We ran r2SCAN+rVV10 on gold-197 Mössbauer spectra of TlAuCl<sub>2</sub> [R-3m] and found that its nuclear quadrupole splitting of Au is -3.73 mm/s, its main component V<sub>zz</sub> of the EFG tensor at Au is -35.1 ×10²¹ V/m² and its asymmetry parameter of the electric field gradient at Au is 0.00. We ran r2SCAN on iridium-193 Mössbauer spectra of LaIrSn<sub>2</sub> [Cmcm] and found that its nuclear quadrupole splitting of Ir is -0.32 mm/s, its main component V<sub>zz</sub> of the EFG tensor at Ir is -2.10 ×10²¹ V/m² and its asymmetry parameter of the electric field gradient at Ir is 0.02. We ran r2SCAN on gold-197 Mössbauer spectra of BaAuSn [Imm2] and found that its nuclear quadrupole splitting of Au is 5.06 mm/s, its main component V<sub>zz</sub> of the EFG tensor at Au is 47.6 ×10²¹ V/m² and its asymmetry parameter of the electric field gradient at Au is 0.12. We ran r2SCAN on iridium-193 Mössbauer spectra of La<sub>3</sub>IrAu<sub>2</sub> [C2/m] and found that its nuclear quadrupole splitting of Ir is -0.96 mm/s, its main component V<sub>zz</sub> of the EFG tensor at Ir is -6.18 ×10²¹ V/m² and its asymmetry parameter of the electric field gradient at Ir is 0.13. We ran r2SCAN on gold-197 Mössbauer spectra of Ca<sub>5</sub>PtAu<sub>2</sub> [Pbam] and found that its nuclear quadrupole splitting of Au is 0.66 mm/s, its main component V<sub>zz</sub> of the EFG tensor at Au is 6.08 ×10²¹ V/m² and its asymmetry parameter of the electric field gradient at Au is 0.33. When the 197Au Mössbauer spectrum of Mg3Pd2AuGa3 [P-62m] is calculated with r2SCAN, the nuclear quadrupole splitting of Au is 2.21 mm/s, the main component V<sub>zz</sub> of the EFG tensor at Au is 20.8 ×10²¹ V/m² and the asymmetry parameter of the electric field gradient at Au is 0.00. When gold-197 Mössbauer spectra of (O<sub>2</sub>)AuF<sub>6</sub> [P-1] is calculated with r2SCAN+rVV10, the nuclear quadrupole splitting of Au is -0.79 mm/s, the main component V<sub>zz</sub> of the EFG tensor at Au is -7.37 ×10²¹ V/m² and the asymmetry parameter of the electric field gradient at Au is 0.25. We ran r2SCAN on iridium-193 Mössbauer spectra of Ca<sub>8</sub>Mg<sub>2</sub>Ir [C2/m] and found that its nuclear quadrupole splitting of Ir is -2.85 mm/s, its main component V<sub>zz</sub> of the EFG tensor at Ir is -18.4 ×10²¹ V/m² and its asymmetry parameter of the electric field gradient at Ir is 0.11. We ran r2SCAN on gold-197 Mössbauer spectra of Pd<sub>3</sub>AuSn<sub>6</sub> [R-3m] and found that its nuclear quadrupole splitting of Au is -2.23 mm/s, its main component V<sub>zz</sub> of the EFG tensor at Au is -21.0 ×10²¹ V/m² and its asymmetry parameter of the electric field gradient at Au is 0.00. We ran r2SCAN on the 193Ir Mössbauer spectrum of NdIr4B4 [P42/n] and found that its nuclear quadrupole splitting of Ir is -1.98 mm/s, its main component V<sub>zz</sub> of the EFG tensor at Ir is -11.6 ×10²¹ V/m² and its asymmetry parameter of the electric field gradient at Ir is 0.84. When Au-197 Mossbauer data on Au1 Pd4 Te8 [R-3m] is calculated with r2SCAN+rVV10, the nuclear quadrupole splitting of Au is 0.22 mm/s, the main component V<sub>zz</sub> of the EFG tensor at Au is 2.05 ×10²¹ V/m² and the asymmetry parameter of the electric field gradient at Au is 0.00. We ran r2SCAN on iridium-193 Mössbauer spectra of LaIr<sub>4</sub>In<sub>2</sub>Ge<sub>4</sub> [I-42m] and found that its nuclear quadrupole splitting of Ir is -1.95 mm/s, its main component V<sub>zz</sub> of the EFG tensor at Ir is -12.6 ×10²¹ V/m² and its asymmetry parameter of the electric field gradient at Ir is 0.09.